DFT results

the reaction CH3OH* → CH3O* + H* on Ru(0001) precovered with 0.6 cymene per nm², 1.59 nm² cell, cymene: p-cymene; harmonic transition-state theory on optB88-vdW//rev-vdW-DF2 (remark: the same calculation in rev-vdW-DF2 missed its lab check on clean surfaces' barriers; any barrier to entering the layer is left out); common logarithm of the reaction probability per surface collision from the gas phase at 300 °C, layer blocking not included -1.8
the reaction SiH4* → SiH3* + H* on Mo(110) precovered with 1.7 acac per nm², 1.75 nm² cell, acac: acetylacetonate; harmonic transition-state theory on r2SCAN+rVV10//rev-vdW-DF2 (remark: the same calculation in rev-vdW-DF2 missed its lab check on clean surfaces' barriers; the search may have missed a lower arrangement of the layer; no saddle, as the path falls straight to the products); common logarithm of the reaction probability per surface collision from the gas phase at 300 °C, layer blocking not included 0.0
reaction HI* → H* + I* on Rh(111) precovered with 1.9 (Cp) per nm², surface cell area 1.57 nm²; harmonic transition-state theory on optB88-vdW//rev-vdW-DF2 (remark: the same calculation in rev-vdW-DF2 missed its lab check on clean surfaces' barriers; any barrier to entering the layer is left out; the saddle is mainly another motion than the bond's breaking); common logarithm of the reaction probability per surface collision from the gas phase at 300 °C, layer blocking not included 0.0
elementary step *(CH3)2NNH2 → *CH3N(CH2)NH2 + *H on Ir(111) in the presence of 1.9 adsorbed MeCp per nm², surface cell area 1.61 nm²; harmonic transition-state theory on optB88-vdW//rev-vdW-DF2 (remark: the same calculation in rev-vdW-DF2 missed its lab check on clean surfaces' barriers; any barrier to entering the layer is left out; may be too fast, as any rise to the separated fragments isn't counted); common logarithm of the reaction probability per surface collision from the gas phase at 300 °C, layer blocking not included -0.4